Simulation summary

wurtzite aluminium nitride, Sc_{Al}–Hf_{Al}, charge 0, spin 1/2, about C1 symmetry, nucleus: Al with 4 N at 1.86 to 1.92 Å, 3.05 Å from the atom with the most spin
functional: HSE
remark: the isotropic part lacks core polarization
principal ²⁷Al hyperfine value (smallest in size): 5.72 MHz
principal ²⁷Al hyperfine value (middle in size): -8.81 MHz
principal ²⁷Al hyperfine value (largest in size): -8.91 MHz

sapphire (aluminum(III) oxide), Cd_{Al}, charge +1, spin 1, about C3 symmetry, nucleus: Al with 6 O at 1.85 to 1.98 Å, 1.88 Å from the atom with the most spin, mean of 3 alike
functional: HSE
remark: the isotropic part lacks core polarization
principal ²⁷Al hyperfine value (smallest in size): -3.48 MHz
principal ²⁷Al hyperfine value (middle in size): -5.02 MHz
principal ²⁷Al hyperfine value (largest in size): -5.16 MHz